* ZnSe (zinc(II) selenide), +3% uniaxial strain along [111], other dimensions held: Stillinger-Weber (force field) strain energy 6.927 meV atom⁻¹, uniaxial stress (+ tensile, − compressive) 3.344 GPa